DFT results

* Na3AlP2 (C2/c), -4.5% biaxial strain in the (001) plane, other dimensions held: GLLB-SC mean electron mass 0.55 m_e